DFT results

| crystal | symmetry | system | theory | remark | local moment on the W atom (charge +2, in its PAW sphere) [μB] | local moment on the W atom (charge +1, in its PAW sphere) [μB] | local moment on the W atom (charge 0, in its PAW sphere) [μB] | local moment on the W atom (charge -1, in its PAW sphere) [μB] | local moment on the W atom (charge -3, in its PAW sphere) [μB] |
|---|---|---|---|---|---|---|---|---|---|
| Si2ON2 | Cmc21 | interstitial W | DFT (r2SCAN) | the spin is unsure; a lower state may be missing | 1.66 | 2.47 | 1.61 | 0.89 | 0.78 |